According to r2SCAN+rVV10, a bilayer of α-In2Se3-type Al2Te3 (fourfold side up) on α-In2Se3-type Al2Te3 (fourfold side down) sliding from AbBcA BaCcB to AbBcA CbAaC stacking (sites lettered from the bottom, anions in capitals) (remark: not checked against measurements) has a 2D elastic constant C11 of one layer of 85.0 N/m and a 2D elastic constant C12 of one layer of 28.7 N/m.